LuTaRu4Sn2 in P4/mmm, (112) surface / r2SCAN / E_surf 2.08 J m-2
Sr5V6O18 in Pmmm / r2SCAN / largest atomic magnetic moment 0.49 Bohr magnetons / spontaneous magnetization 0.00 T / abs((N_↑ − N_↓)/(N_↑ + N_↓)) at E_F 0.00 % / energy by which FM order is favored over the best competing order -5 meV per magnetic atom
LaMg2AsS5 in No. 2 / r2SCAN+rVV10 / V/N 20.8 Å3/atom
Cs2AgSb in Cmcm / HSE06 / calculated band gap E_g 1.79 eV
V2Mn3C3 in R-3m, no spin / r2SCAN / calculated band gap E_g 0.00 eV
CuCdO2 in No. 88 / r2SCAN / ΔE_f -0.88 eV/atom
Mn5AgAs2 in No. 59 / r2SCAN+rVV10 / spontaneous magnetization 0.08 T / abs((N_↑ − N_↓)/(N_↑ + N_↓)) at E_F 3 %
V2Te3 in No. 12, no spin / r2SCAN+rVV10 / crystallographic density D_x 6.67 g/cc / cohesive energy 3.83 eV/atom / density of states at the Fermi level 0.698 per eV per atom